Computed values

Al2InBNP3 (Cm); DFT-PBEsol; aggregate shear-wave velocity V_S 3.905 km/s; θ_D from elastic constants 507.4 K
CdHgZnSe3 (Cm); Stillinger-Weber (force field); aggregate shear-wave velocity V_S 1.965 km/s; θ_D from elastic constants 220.7 K
Co2CrNi2 (C2/m); MEAM (force field); aggregate shear-wave velocity V_S 2.903 km/s; θ_D from elastic constants 434.8 K
Na2HgBr3Cl (Amm2); DFT-PBEsol; aggregate shear-wave velocity V_S 1.354 km/s; θ_D from elastic constants 147.0 K
Y3Lu3Ru4In2 (I4/mmm); PET-MAD-S 1.6 (machine-learned potential); aggregate shear-wave velocity V_S 2.214 km/s; θ_D from elastic constants 266.3 K
AgInSeTe2Zn (P1); PET-OMAD-S (machine-learned potential); aggregate shear-wave velocity V_S 1.681 km/s; θ_D from elastic constants 182.2 K
Al2STe2 (Imm2); DFT-PBEsol; aggregate shear-wave velocity V_S 2.055 km/s; θ_D from elastic constants 221.8 K
LuO7ScSi2 (C2); DFT-PBEsol; aggregate shear-wave velocity V_S 3.727 km/s; θ_D from elastic constants 542.3 K
AlIn3O4 (Amm2); SevenNet-l3i5 (machine-learned potential); aggregate shear-wave velocity V_S 1.944 km/s; θ_D from elastic constants 250.0 K
MoNb2Ni3Ru3W3 (P-1); PET-OMat-S (machine-learned potential); aggregate shear-wave velocity V_S 2.759 km/s; θ_D from elastic constants 378.0 K
MgCd4Te3S2 (Cm); PET-OMat-S (machine-learned potential); aggregate shear-wave velocity V_S 1.721 km/s; θ_D from elastic constants 182.2 K
CoFe6Ni2Pd3 (C2/m); PET-OMat-S (machine-learned potential); aggregate shear-wave velocity V_S 2.896 km/s; θ_D from elastic constants 413.4 K
Be2Hg4Se5Te (Cm); MACE-MPA-0+D3(BJ) (machine-learned potential); aggregate shear-wave velocity V_S 1.571 km/s; θ_D from elastic constants 179.3 K
Br5GaLi4 (I4/m); DFT-PBEsol; aggregate shear-wave velocity V_S 1.957 km/s; θ_D from elastic constants 231.3 K
F6H3KNa2 (C2/m); DFT-PBEsol; aggregate shear-wave velocity V_S 2.082 km/s; θ_D from elastic constants 293.4 K
Pt2AsP3 (P21); DFT-PBEsol; aggregate shear-wave velocity V_S 3.462 km/s; θ_D from elastic constants 453.7 K
AsCa2ClS2Sr2 (Imm2); DFT-PBEsol; aggregate shear-wave velocity V_S 3.004 km/s; θ_D from elastic constants 335.3 K
BiNiSc2 (Amm2); hybrid DFT (HSE06); aggregate shear-wave velocity V_S 2.595 km/s; θ_D from elastic constants 311.3 K
Ca2GeRu4Si3Sr2 (I4mm); PET-OMAD-S (machine-learned potential); aggregate shear-wave velocity V_S 2.653 km/s; θ_D from elastic constants 317.4 K
Co4DyTi4Y (Cmmm); MACE-MPA-0 (machine-learned potential); aggregate shear-wave velocity V_S 2.670 km/s; θ_D from elastic constants 345.8 K
FeMn2Nb3 (P4/mmm); DFT-PBEsol; aggregate shear-wave velocity V_S 3.013 km/s; θ_D from elastic constants 419.6 K
Cs2HIRb2Te (Imm2); rev-vdW-DF2; aggregate shear-wave velocity V_S 1.250 km/s; θ_D from elastic constants 117.7 K
AgAl2Cu2Pt3 (Fmmm); DFT-PBEsol; aggregate shear-wave velocity V_S 2.431 km/s; θ_D from elastic constants 337.8 K
SrLuAgSe3 (Cmcm); DFT-PBEsol; aggregate shear-wave velocity V_S 1.767 km/s; θ_D from elastic constants 203.9 K